Calculated properties

t-HfO₂:Eu (P42/nmc) with 18.8% Eu on the cation sublattice and 4.69% charge-compensating V_O on the O sublattice, stress-free, one quasi-random Hf26Eu6O61 cell by HSE06 on r²SCAN+rVV10 geometries (remark: not checked against measurements; the tetragonal cell is distorted, and is tetragonal only on average; nearer to cubic than to tetragonal; 4f levels left out) => theoretical band-gap energy (counting any defect levels) 5.72 eV
one-layer AlInSe₂Te sheet isostructural with α-In₂Se₃, atomic layers Se-Al-Te-In-Se counted from the bottom, the polar form is the one with its fourfold metal below, in the reversed form with its fourfold metal above, on the polar form's lattice by r²SCAN+rVV10 (remark: not checked against measurements) => theoretical band-gap energy 0.90 eV
an α-In2Se3-type monolayer of Ga2S2Se (S-Ga-Se-Ga-S from the bottom), relaxed from a polar start, fourfold metal below and sixfold above by PBEsol with spin-orbit coupling (remark: not checked against measurements) => theoretical band-gap energy 0.82 eV
HfO₂:(Mg,Nb) in the polar Pca2₁ phase, on 6.25% and 12.5% of cation sites respectively, stress-free, one quasi-random Hf26Nb4Mg2O64 cell, lowest unconstrained path found for polarization reversal in 32 formula units by HSE06 on r²SCAN+rVV10 geometries => theoretical band-gap energy (at the transition state) 4.41 eV
polar orthorhombic (Pca21) Hf₀.₂₅Zr₀.₇₅O₂ with Ga on 6.25% of the cation sites and compensating vacancies on 1.56% of the O sites, stress-free, one quasi-random Zr23Hf7Ga2O63 cell, lowest unconstrained path found for polarization reversal in 32 formula units by HSE06 on r²SCAN+rVV10 geometries => theoretical band-gap energy (at the transition state) 5.14 eV
indium and gadolinium co-doped zinc blende AlN, 16.7 at.% In and 16.7 at.% Gd on the cation sublattice, stress-free, one quasi-random Al32In8Gd8N48 cell by HSE06 on r²SCAN+rVV10 geometries (remark: this method missed its lab check; 4f levels left out) => theoretical band-gap energy (counting any defect levels) 3.29 eV
polar orthorhombic (Pca21) ZrO2 with Ba on 6.25% of the cation sites and compensating vacancies on 3.12% of the O sites, clamped to the polar phase's (001) plane at +2% biaxial strain, in its own lowest orientation, one quasi-random Zr30Ba2O62 cell by HSE06 on r²SCAN+rVV10 geometries (remark: not checked against measurements) => theoretical band-gap energy (counting any defect levels) 5.22 eV
polar orthorhombic (Pca21) Hf0.5Zr0.5O2 with La on 6.25% of the cation sites and Cl on 3.12% of the anion sites, stress-free, one quasi-random Hf15Zr15La2O62Cl2 cell, lowest unconstrained path found for polarization reversal in 32 formula units by HSE06 on r²SCAN+rVV10 geometries => theoretical band-gap energy (at the transition state) 5.15 eV
AlN:Mg,Mo (37.5 and 12.5 cat%, respectively), layered hexagonal structure with the layers fixed flat, stress-free, one quasi-random Al24Mg18Mo6N48 cell by HSE06 on r²SCAN+rVV10 geometries (remark: this method missed its lab check; a structure wasn't relaxed in its final electronic state; a structure has almost no gap, so the k-mesh may be too coarse) => theoretical band-gap energy (counting any defect levels) 0.56 eV
Y-substituted Pbca ZrO₂ (antipolar orthorhombic), Y/(all cations) = 12.5%, compensating O vacancy site fraction = 3.12%, clamped to the polar phase's (111) plane at -2% biaxial strain, in its own lowest orientation, one quasi-random Zr28Y4O62 cell by PBEsol (remark: not checked against measurements) => theoretical band-gap energy (counting any defect levels) 3.73 eV
GdScO₃ (perovskite), (110) film at +2% biaxial strain, space group Pnma by r²SCAN+rVV10 (remark: not checked against measurements; 4f levels left out) => theoretical band-gap energy 5.15 eV
polar orthorhombic (Pca21) ZrO₂ with Ga on 6.25% of the cation sites and compensating vacancies on 1.56% of the O sites, clamped to the polar phase's (111) plane at +1% biaxial strain, in its own lowest orientation, one quasi-random Zr30Ga2O63 cell by HSE06 on r²SCAN+rVV10 geometries (remark: not checked against measurements) => theoretical band-gap energy (counting any defect levels) 5.10 eV